Task: estimate the vdW-DF2 result for tetragonal Ga3LaPt (I4mm).
Answer: formation energy -0.73 eV per atom

Q: What does r2SCAN give for rhombohedral AgBi4LaS8 (R3m)?
A: The formation energy is -0.74 eV per atom.

Task: estimate the LDA result for orthorhombic Ag2BaGaSn (Imm2) (remark: doubtful: it includes the strain energy of another functional's geometry).
Answer: formation energy -0.35 eV per atom

Q: What does r2SCAN give for orthorhombic B2CoFe3 (Fmm2)?
A: The formation energy is -0.24 eV per atom.

Q: What does PBEsol give for cubic BeMg3Te4 (P-43m)?
A: The formation energy is -0.67 eV per atom.

Q: What does PET-OMat-S (machine-learned potential) give for monoclinic Cd2SSe3TeZn3 (Cm)?
A: The formation energy is -0.62 eV per atom.

Task: estimate the optB88-vdW result for monoclinic Br3Cl2In4Tl (C2/m).
Answer: formation energy -1.06 eV per atom

Task: estimate the PET-OMAD-S (machine-learned potential) result for tetragonal Mo5NbW2 (I4/mmm).
Answer: formation energy -0.04 eV per atom